Simulation summary

Within PBEsol, Sc incorporated on the C sublattice (ScC) in 4H-carborundum in P63mc (4H polytype, hexagonal (h) C site, charge +3, 2 unpaired electrons, Sc relaxed off the site, like an interstitial beside a vacancy) (remark: from a small supercell, whose images affect the defect strongly) is found to have a Sc–Si distance for the 2nd to 3rd nearest Si atoms among the neighbors of Sc and of its initial site of 2.43 Å, a spring constant for stretching between scandium and each of the 2nd through 3rd closest silicon atoms adjacent to it or to its initial position of 10.3 eV/Å², an interatomic distance between Sc and the 4th through 5th closest of the silicon atoms adjacent to it or to its unrelaxed position of 2.46 Å, a Sc–Si stretching force constant for the 4th to 5th nearest Si among the neighbors of Sc and of its initial site of 8.5 eV/Å², a d(Sc–Si) for the 6th closest Si atom among the neighbours of Sc and of its initial site of 3.30 Å and a Sc–Si bond-stretching force constant (6th closest Si atom among the neighbours of Sc and of its original site) of -0.4 eV/Å².